Calculated properties

We ran SevenNet-0 (machine-learned potential) on Si substituting for P in RbKAuP (Ama2) (1 in 8) and found that its ΔE_sub is 1.18 eV.
We ran r2SCAN meta-GGA on a Cu-on-Ni substitution in monoclinic Ni2Pt3Fe4Mn (C2/m, #12) (site fraction 1/6) and found that its ΔE_sub is 0.35 eV.
When an As-on-O substitution (site 1 of 4) in monoclinic MgBa2O3 (C2/c, #15) (site fraction 1/12) is calculated with DFT (PBEsol), the ΔE_sub is 5.80 eV.
When a Cl-on-S substitution (site 2 of 2) in trigonal GaIn5Se4S2 (P3m1, #156) (site fraction 1/6) is calculated with DFT-LDA (remark: doubtful: it includes the strain energy of another functional's geometry), the ΔE_sub is 0.63 eV.
When a Ge-on-B substitution (site 2 of 2) in triclinic ZnLiBO3 (P-1, #2) (site fraction 1/8) is calculated with r2SCAN+D3(BJ)-ATM, the ΔE_sub is 4.36 eV.
We ran r2SCAN meta-GGA on an O-on-N substitution (next to 6 W) in trigonal W3V2C2N3 (P3m1, #156) (site fraction 1/12) and found that its ΔE_sub is 0.33 eV.
We ran rMS-RPBEl on a Bi-on-In substitution (site 3 of 3) in hexagonal In2Pt3 (P63/mmc, #194) (site fraction 1/16) (remark: doubtful: it includes the strain energy of another functional's geometry) and found that its ΔE_sub is 1.25 eV.
When a Ti-on-vanadium substitution (site 1 of 2) in tetragonal Mo5V3 (P4/mmm, #123) (site fraction 1/12) is calculated with HSE06 hybrid DFT, the ΔE_sub is 0.19 eV.
We ran r2SCAN meta-GGA on a Ga-on-Si substitution (site 2 of 3) in orthorhombic PtIr3Ca2Si4 (C222, #21) (site fraction 1/12) and found that its ΔE_sub is 0.43 eV.
When a Ge-on-Se substitution in tetragonal PdSe (P42/m, #84) (site fraction 1/16) is calculated with r2SCAN meta-GGA, the ΔE_sub is 1.12 eV.
We ran MACE-MPA-0 (machine-learned potential) on a S-on-O substitution (site 4 of 4) in rhombohedral Ti2MgO4 (R3m, #160) (site fraction 1/16) and found that its ΔE_sub is 4.04 eV.
We ran r2SCAN+SOC on a Sr-on-La substitution in orthorhombic TiLaO3 (Pnma, #62) (site fraction 1/8) and found that its ΔE_sub is -0.30 eV.
We ran PET-OMat-S (machine-learned potential) on a Bi-on-Ca substitution in tetragonal PdCaF4 (I4/mcm, #140) (site fraction 1/4) and found that its ΔE_sub is 5.01 eV.
When Ga substituting for Si in Ir2Si (Pnma) (1 in 8) is calculated with r2SCAN meta-GGA, the ΔE_sub is 0.80 eV.
We ran MACE-MPA-0 (machine-learned potential) on a Mn-on-Cu substitution in stannite SnZnCu2Se4 (site fraction 1/8) and found that its ΔE_sub is -0.14 eV.
We ran HSE06 hybrid DFT on Ir substituting for Zn in stannite Cu2ZnGeS4 (I-42m) (1 in 4) (remark: doubtful: it includes the strain energy of another functional's geometry) and found that its ΔE_sub is 3.32 eV.
When Zn substituting for Ge in Sc4Ir7Ge6 (Im-3m) (1 in 12) is calculated with r2SCAN meta-GGA, the ΔE_sub is 0.99 eV.
We ran HSE06 hybrid DFT on a Cd-on-Mn substitution in cubic Mn2CrSi (Fm-3m, #225) (site fraction 1/16) and found that its ΔE_sub is 2.92 eV.
We ran HSE06+D3(BJ) on an I-on-Te substitution (site 1 of 5) in trigonal ZrHf3Se3Te5 (P3m1, #156) (site fraction 1/20) and found that its ΔE_sub is -0.45 eV.
We ran optB86b-vdW on Pb substituting for Zr in Ruddlesden-Popper Ba2ZrO4 (I4/mmm) (1 in 5) (remark: doubtful: it includes the strain energy of another functional's geometry) and found that its ΔE_sub is 7.83 eV.
When a Pd-on-Ti substitution in β-AuTi3 (Pm-3n, #223) (site fraction 1/24) is calculated with DFT (PBEsol), the ΔE_sub is -0.38 eV.
When a F-on-O substitution (6-fold site) in tetragonal TiSrO3 (I4/mcm, #140) (site fraction 1/24) is calculated with HSE06 hybrid DFT, the ΔE_sub is -0.25 eV.
When an Al-on-Zn substitution (site 2 of 5) in triclinic Zn5Cd2Te7 (P1, #1) (site fraction 1/10) is calculated with HSE06 hybrid DFT (remark: doubtful: it includes the strain energy of another functional's geometry), the ΔE_sub is 1.46 eV.
We ran r2SCAN meta-GGA on a Te-on-S substitution (next to 1 As and 3 Bi) in orthorhombic Bi3AsS6 (Cmc21, #36) (site fraction 1/24) and found that its ΔE_sub is 0.29 eV.
When a Sc-on-Ba substitution in double perovskite TaInBa2O6 (site fraction 1/8) is calculated with DFT (PBEsol), the ΔE_sub is 2.51 eV.
When B substituting for N in Ti4InBiN2 (P-6m2) (1 in 8) is calculated with r2SCAN+rVV10, the ΔE_sub is 2.18 eV.
We ran DFT (PBEsol) on a Cd-on-Ag substitution in tetragonal SnZnAg2S4 (I-42m, #121) (site fraction 1/8) and found that its ΔE_sub is -0.37 eV.
We ran HSE06+D3(BJ) on a Bi-on-Ti substitution in rhombohedral TiSe2O6 (R3, #146) (site fraction 1/4) (remark: doubtful: it includes the strain energy of another functional's geometry) and found that its ΔE_sub is 6.86 eV.
When Si substituting for Ga (site 3 of 4) in Ga2AlAsSb2 (Pm) (1 in 8) is calculated with DFT-LDA (remark: doubtful: it includes the strain energy of another functional's geometry), the ΔE_sub is 1.09 eV.
We ran PET-OMat-S (machine-learned potential) on a Sb-on-Se substitution (next to 3 Zr) in trigonal ZrHf2Se2Te4 (P3m1, #156) (site fraction 1/8) (remark: doubtful: it includes the strain energy of another functional's geometry) and found that its ΔE_sub is 2.12 eV.
When a vanadium-on-Ti substitution in tetragonal Ga3CrTi4 (I4/mmm, #139) (site fraction 1/16) is calculated with r2SCAN+SOC, the ΔE_sub is 0.83 eV.
We ran DFT (PBEsol) on N substituting for O (next to 1 Cd, 2 Mg and 1 Sn) in Mg3CdSn2O8 (Imm2) (1 in 16) and found that its ΔE_sub is 5.22 eV.